DFT results

We ran r2SCAN on r2SCAN+rVV10 geometries on a free-standing Hf0.5Zr0.5O2 slab (parent phase: polar orthorhombic Pca21, orientation: (001), cation layers: 6) (P ∥ c, Hf/Zr layer-ordered, 1×2 supercell, passivated by 2 OH⁻ on the +P face and 2 H⁺ on the −P face, 1 Be_Hf + 1 V_O per 53 Å², dopants in the central layers) (remark: not checked against measurements; the doped film is only metastable; includes a rearrangement of a face; sensitive to the arrangement of H; its sign can depend on which middle layer the dopants took) and found that its doping-induced change in the vacuum level difference (positive polar surface minus negative polar surface) is 0.76 eV.
We ran r2SCAN on r2SCAN+rVV10 geometries on a free-standing wurtzite (P6_3mc) AlN(0001) slab with 7 cation layers (2×2 lateral cell, 3 adsorbed OH⁻ on the positive polar face and 3 H⁺ on the negative one, 1 In on Al sites per 33 Å² in the first cation layer of the positive face) (remark: not checked against measurements; sensitive to the arrangement of H) and found that its doping-induced change in the vacuum level difference (positive polar surface minus negative polar surface) is 0.06 eV.
We ran r2SCAN on r2SCAN+rVV10 geometries on a free-standing ZrO2 slab (parent phase: polar orthorhombic Pca21, orientation: (001), cation layers: 6) (polar axis c, 1×2 cell, with 2 × (OH⁻ added on the positive face and H⁺ added on the negative face), doped with 1 Y for Zr and 1 interstitial H per 53 Å² cell, dopants in the middle layers) (remark: not checked against measurements; sensitive to the arrangement of H; its sign can depend on which middle layer the dopants took) and found that its doping-induced change in the vacuum level difference (positive polar surface minus negative polar surface) is -0.08 eV.
When a slab model of the tetragonal ZrO2 (101) surface (P42/nmc, free-standing, 6 cation layers) (indexed on a 3.6 × 3.6 × 5.2 Å cell, with 2 H2O taken up on each face, doped with 2 La for Zr and 1 O vacancy per 45 Å² cell, dopants in the second cation layer) is calculated with r2SCAN on r2SCAN+rVV10 geometries (remark: not checked against measurements; includes a lasting rearrangement of the host; sensitive to the arrangement of H), the dopant-induced shift in the vacuum-level step ΔE_vac (dopant side minus far side) is -0.70 eV.
When a free-standing ZrO2 slab (parent phase: polar orthorhombic Pca21, orientation: (001), cation layers: 6) (1 Ce_Zr per 1×2 surface cell (53 Å²) in cation layer 1 from the P− surface, 2 × (OH⁻ on P+, H⁺ on P−) adsorbed per cell, polar axis ∥ [001]) is calculated with LDA on r2SCAN+rVV10 geometries (remark: not checked against measurements; sensitive to the arrangement of H), the doping-induced change in the vacuum level difference (positive polar surface minus negative polar surface) is -0.57 eV.
We ran r2SCAN+rVV10 on a free-standing Hf0.5Zr0.5O2 slab (parent phase: polar orthorhombic Pca21, orientation: (111), cation layers: 6) (polar axis c, Hf and Zr in alternate planes, with 1 × (OH⁻ added on the positive face and H⁺ added on the negative face), doped with 2 N for O and 1 O vacancy per 45 Å² cell, dopants in the outermost cation layer at the polarization's negative face) (remark: not checked against measurements; includes a lasting rearrangement of the host; sensitive to the arrangement of H) and found that its doping-induced change in the vacuum level difference (positive polar surface minus negative polar surface) is -0.30 eV.
We ran r2SCAN on r2SCAN+rVV10 geometries on a free-standing wurtzite (P6_3mc) AlN(0001) slab with 7 cation layers (p(2×2), +P face capped with 3 OH⁻ and −P face with 3 H⁺, 1 Sc on Al sites per 33 Å², dopants in the central layers) (remark: not checked against measurements; sensitive to the arrangement of H; its sign can depend on which middle layer the dopants took) and found that its doping-induced change in the vacuum level difference (positive polar surface minus negative polar surface) is -0.07 eV.
When a free-standing HfO2 slab (parent phase: polar orthorhombic Pca21, orientation: (111), cation layers: 6) (polarization along c, 1 OH⁻ added on the face P points toward and 1 H⁺ on the face it points away from, 2 Gd replacing Hf with 1 O vacancy per 45 Å² cell, dopants in the first cation layer of the face P points toward) is calculated with r2SCAN+rVV10 (remark: not checked against measurements; includes a lasting rearrangement of the host; sensitive to the arrangement of H), the doping-induced change in the vacuum level difference (positive polar surface minus negative polar surface) is -0.91 eV.
We ran r2SCAN+rVV10 on a free-standing ZrO2 slab (parent phase: polar orthorhombic Pca21, orientation: (001), cation layers: 6) (polar c direction, each 53 Å² 1×2 cell carrying 2 OH⁻ on its positive polar surface and as many H⁺ on its negative one, with 1 Sn in place of Zr in the outermost cation plane on the positive side) (remark: not checked against measurements; sensitive to the arrangement of H) and found that its doping-induced change in the vacuum level difference (positive polar surface minus negative polar surface) is 0.01 eV.
We ran r2SCAN+rVV10 on a free-standing (-111) film of 6 cation layers cut from monoclinic (P21/c) Hf0.5Zr0.5O2 (Hf and Zr in alternate planes, with 2 H2O taken up on each face, doped with 1 Ge for Hf per 44 Å² cell, dopants in the outermost cation layer at the face with the higher vacuum level before doping) (remark: not checked against measurements; includes a lasting rearrangement of the host; sensitive to the arrangement of H) and found that its change in vacuum level difference upon doping (initially higher-E_vac face minus initially lower-E_vac face) is -0.43 eV.
We ran r2SCAN on r2SCAN+rVV10 geometries on a free-standing HfO2 slab (parent phase: polar orthorhombic Pca21, orientation: (111), cation layers: 6) (polar axis c, with 1 × (OH⁻ added on the positive face and H⁺ added on the negative face), doped with 1 Ti for Hf per 45 Å² cell, dopants in the middle layers) (remark: not checked against measurements; sensitive to the arrangement of H; its sign can depend on which middle layer the dopants took) and found that its doping-induced change in the vacuum level difference (positive polar surface minus negative polar surface) is -0.06 eV.
When a free-standing ZrO2 slab (parent phase: polar orthorhombic Pca21, orientation: (001), cation layers: 6) (polar axis along c, 1×2 supercell (53 Å²) with 2 OH⁻ adsorbed on the positive surface and 2 H⁺ on the negative surface, 1 Ca substituting for Zr and 1 oxygen vacancy, dopants in the outermost cation layer of the negative polar surface) is calculated with PBEsol on r2SCAN+rVV10 geometries (remark: not checked against measurements; includes a lasting rearrangement of the host; sensitive to the arrangement of H), the doping-induced change in the vacuum level difference (positive polar surface minus negative polar surface) is -0.86 eV.
When a free-standing HfO2 slab (parent phase: polar orthorhombic Pca21, orientation: (010), cation layers: 6) (polar along c, bare 2×1 cell, Si-doped (1 Si for Hf per 53 Å² cell), dopants in the innermost layers) is calculated with LDA on r2SCAN+rVV10 geometries (remark: not checked against measurements; its sign can depend on which middle layer the dopants took), the change in vacuum level difference upon doping (initially higher-E_vac face minus initially lower-E_vac face) is 0.05 eV.
We ran r2SCAN on r2SCAN+rVV10 geometries on a free-standing (111) film of 6 cation layers cut from polar orthorhombic (Pca21) Hf0.5Zr0.5O2 (polar axis c, Hf and Zr in alternate planes, with 1 × (OH⁻ added on the positive face and H⁺ added on the negative face), doped with 1 Ti for Hf per 45 Å² cell, dopants in the outermost cation layer at the polarization's negative face) (remark: not checked against measurements; sensitive to the arrangement of H) and found that its doping-induced change in the vacuum level difference (positive polar surface minus negative polar surface) is -0.12 eV.
When a free-standing ZrO2 slab (parent phase: polar orthorhombic Pca21, orientation: (111), cation layers: 6) (1 Si_Zr per 1×2 surface cell (92 Å²) in cation layer 1 from the P− surface, 2 × (OH⁻ on P+, H⁺ on P−) adsorbed per cell, polar axis ∥ [001]) is calculated with PBEsol on r2SCAN+rVV10 geometries (remark: not checked against measurements; sensitive to the arrangement of H), the doping-induced change in the vacuum level difference (positive polar surface minus negative polar surface) is -0.26 eV.
We ran LDA on r2SCAN+rVV10 geometries on a free-standing Hf0.5Zr0.5O2 slab (parent phase: polar orthorhombic Pca21, orientation: (001), cation layers: 6) (polar axis c, Hf and Zr in alternate planes, 1×2 cell, with 2 × (OH⁻ added on the positive face and H⁺ added on the negative face), doped with 1 Ce for Hf per 53 Å² cell, dopants in the middle layers) (remark: not checked against measurements; sensitive to the arrangement of H; its sign can depend on which middle layer the dopants took) and found that its doping-induced change in the vacuum level difference (positive polar surface minus negative polar surface) is 0.13 eV.
When a free-standing (111) film of 6 cation layers cut from polar orthorhombic (Pca21) Hf0.5Zr0.5O2 (polar axis c, Hf and Zr in alternate planes, 1×2 cell, with 2 × (OH⁻ added on the positive face and H⁺ added on the negative face), doped with 2 La for Hf and 1 O vacancy per 91 Å² cell, dopants in the middle layers) is calculated with r2SCAN+rVV10 (remark: not checked against measurements; sensitive to the arrangement of H; its sign can depend on which middle layer the dopants took), the doping-induced change in the vacuum level difference (positive polar surface minus negative polar surface) is -0.01 eV.
When a slab model of the tetragonal Hf0.5Zr0.5O2 (101) surface (P42/nmc, free-standing, 6 cation layers) (indexed on a 3.6 × 3.6 × 5.2 Å cell, Hf and Zr in alternate planes, with 2 H2O taken up on each face, doped with 2 Y for Hf and 1 O vacancy per 45 Å² cell, dopants in the outermost cation layer at the face with the higher vacuum level before doping) is calculated with PBEsol on r2SCAN+rVV10 geometries (remark: not checked against measurements; sensitive to the arrangement of H), the change in vacuum level difference upon doping (initially higher-E_vac face minus initially lower-E_vac face) is -1.52 eV.
We ran r2SCAN on r2SCAN+rVV10 geometries on a free-standing ZrO2 slab (parent phase: polar orthorhombic Pca21, orientation: (001), cation layers: 6) (polar c axis, 1×2 supercell, 2 OH⁻ adsorbed on the positive surface and as many H⁺ on the negative, 2 Dy substituting for Zr and 1 O vacancy, all per 53 Å² cell, dopants in the central layers) (remark: not checked against measurements; the doped film is only metastable; includes a rearrangement of a face; sensitive to the arrangement of H; its sign can depend on which middle layer the dopants took) and found that its doping-induced change in the vacuum level difference (positive polar surface minus negative polar surface) is -1.40 eV.
When a free-standing wurtzite (P6_3mc) AlN(0001) slab with 7 cation layers (2×2 lateral cell, 3 adsorbed OH⁻ on the positive polar face and 3 H⁺ on the negative one, 1 Ga on Al sites per 33 Å² in the first cation layer of the positive face) is calculated with LDA on r2SCAN+rVV10 geometries (remark: not checked against measurements; sensitive to the arrangement of H), the doping-induced change in the vacuum level difference (positive polar surface minus negative polar surface) is 0.02 eV.
When a free-standing (001) film of 6 cation layers cut from polar orthorhombic (Pca21) ZrO2 (polar axis c, 1×2 cell, with 2 × (OH⁻ added on the positive face and H⁺ added on the negative face), doped with 2 Sc for Zr and 1 O vacancy per 53 Å² cell, dopants in the outermost cation layer at the polarization's positive face) is calculated with r2SCAN on r2SCAN+rVV10 geometries (remark: not checked against measurements; includes a lasting rearrangement of the host; sensitive to the arrangement of H), the doping-induced change in the vacuum level difference (positive polar surface minus negative polar surface) is 0.14 eV.
When a free-standing (001) film of 6 cation layers cut from polar orthorhombic (Pca21) Hf0.5Zr0.5O2 (polar axis c, Hf and Zr in alternate planes, 1×2 cell, with 2 × (OH⁻ added on the positive face and H⁺ added on the negative face), doped with 1 Zn for Hf and 1 O vacancy per 53 Å² cell, dopants in the outermost cation layer at the polarization's negative face) is calculated with r2SCAN on r2SCAN+rVV10 geometries (remark: not checked against measurements; includes a lasting rearrangement of the host; sensitive to the arrangement of H), the doping-induced change in the vacuum level difference (positive polar surface minus negative polar surface) is -0.89 eV.
When a slab model of the tetragonal ZrO2 (101) surface (P42/nmc, free-standing, 6 cation layers) (indexed on a 3.6 × 3.6 × 5.2 Å cell, with 2 H2O taken up on each face, doped with 2 N for O and 1 O vacancy per 45 Å² cell, dopants in the second cation layer) is calculated with PBEsol on r2SCAN+rVV10 geometries (remark: not checked against measurements; includes a lasting rearrangement of the host; sensitive to the arrangement of H), the dopant-induced shift in the vacuum-level step ΔE_vac (dopant side minus far side) is -0.47 eV.
We ran PBEsol on r2SCAN+rVV10 geometries on a free-standing Hf0.5Zr0.5O2 slab (parent phase: polar orthorhombic Pca21, orientation: (001), cation layers: 6) (c as polar axis, alternating Hf and Zr planes, 1×2 cell, positive face terminated by 2 OH⁻ and negative face by 2 H⁺, 2 Sc for Hf with 1 O vacancy per cell of 53 Å², dopants in the outermost cation layer on the negative side) (remark: not checked against measurements; sensitive to the arrangement of H) and found that its doping-induced change in the vacuum level difference (positive polar surface minus negative polar surface) is 0.06 eV.